When NaY7Si8 (space group Pmmn) is calculated with r2SCAN, the net magnetization is 0.00 μB/atom.
When Ti2VMo2Tc2 (space group R-3m) is calculated with r2SCAN, the net magnetization is 0.00 μB/atom.
We ran r2SCAN+rVV10 on Cs2Sr3Si4Te4O24 (space group R-3) and found that its net magnetization is 0.00 μB/atom.
When BiBO3 (space group P213) is calculated with r2SCAN, the net magnetization is 0.00 μB/atom.